crystal & symmetry & method & result \\
\hline
tetragonal NaAgFeF$_6$ (sodium silver iron fluoride) & #102 & r²SCAN+U & n-type DOS effective mass 1.9 m_0; effective density of states in the conduction band at 300 K 6.8e+19 cm^-3; separation between the lowest conduction band and the next one of the same spin 0.00 eV; E$_{CBM}$(opposite spin) − E$_{CBM}$ 2.43 eV; hole effective mass 7.5 m_0; effective hole mass for density of states calculations 12 m_0 \\
orthorhombic CrAsO$_4$ & #74 & r²SCAN+U & n-type DOS effective mass 3.8 m_0; effective density of states in the conduction band at 300 K 1.8e+20 cm^-3; separation between the lowest conduction band and the next one of the same spin 0.00 eV; E$_{CBM}$(opposite spin) − E$_{CBM}$ 0.18 eV; hole effective mass 22 m_0; effective hole mass for density of states calculations 15 m_0 \\
triclinic C$_6$H$_{14}$ClEuN$_{10}$O$_7$ & #2 & r²SCAN+rVV10 & n-type DOS effective mass 19 m_0; effective density of states in the conduction band at 300 K 2e+21 cm^-3; separation between the lowest conduction band and the next one of the same spin 3.91 eV; hole effective mass 25 m_0; effective hole mass for density of states calculations 11 m_0; VB effective density of states at 300 K 8.6e+20 cm^-3 \\
orthorhombic K$_3$LuSi$_3$O$_9$ & #31 & r2SCAN meta-GGA & n-type DOS effective mass 0.61 m_0; effective density of states in the conduction band at 300 K 1.2e+19 cm^-3; energy distance from the lowest conduction band to the next 0.44 eV; hole effective mass 13 m_0; effective hole mass for density of states calculations 10 m_0; VB effective density of states at 300 K 8.1e+20 cm^-3 \\
rhombohedral Na$_3$NiCo$_3$O$_8$ (sodium nickel cobalt oxide) & #166 & r²SCAN+U & n-type DOS effective mass 3.0 m_0; effective density of states in the conduction band at 300 K 1.3e+20 cm^-3; energy distance from the lowest conduction band to the next 0.44 eV; hole effective mass 4.5 m_0; effective hole mass for density of states calculations 13 m_0; VB effective density of states at 300 K 1.2e+21 cm^-3 \\
LiTl3Pu2S6 & C2/m & r²SCAN+rVV10 & n-type DOS effective mass 9.8 m_0; effective density of states in the conduction band at 300 K 7.7e+20 cm^-3; separation between the lowest conduction band and the next one of the same spin 0.03 eV; hole effective mass 1.7 m_0; effective hole mass for density of states calculations 2.5 m_0; VB effective density of states at 300 K 1e+20 cm^-3 \\
tetragonal AgBSe$_2$ & #122 & r2SCAN meta-GGA & n-type DOS effective mass 0.38 m_0; effective density of states in the conduction band at 300 K 5.9e+18 cm^-3; energy distance from the lowest conduction band to the next 0.00 eV; hole effective mass 0.74 m_0; effective hole mass for density of states calculations 1.9 m_0; VB effective density of states at 300 K 6.7e+19 cm^-3 \\
rhombohedral CdMnBr$_4$ (cadmium manganese bromide) & #166 & r²SCAN+U+rVV10 & n-type DOS effective mass 0.20 m_0; effective density of states in the conduction band at 300 K 2.3e+18 cm^-3; separation between the lowest conduction band and the next one of the same spin 1.30 eV; E$_{CBM}$(opposite spin) − E$_{CBM}$ 0.15 eV; hole effective mass 2.6 m_0; effective hole mass for density of states calculations 3.5 m_0 \\